| compound | system | theory | remark | zero-point correction to the forward barrier (with hydrogen) [eV] | zero-point correction to the forward barrier (with deuterium) [eV] | zero-point correction to the reverse barrier (with hydrogen) [eV] | zero-point correction to the reverse barrier (with deuterium) [eV] | zero-point correction to the reaction energy (with hydrogen) [eV] | zero-point correction to the reaction energy (with deuterium) [eV] |
|---|---|---|---|---|---|---|---|---|---|
| O dangling bond (backed by one Ge) near the interface of GeO2 on Ge(001) | 5.0 Å into the amorphous GeO2 from interface 2, total charge 0, reaction: O-H → bare O + H on a nearby anion | DFT (r2SCAN) | one path at one site in one model; only H's modes are counted; not checked against measurements | -0.114 | -0.081 | -0.129 | -0.091 | 0.015 | 0.011 |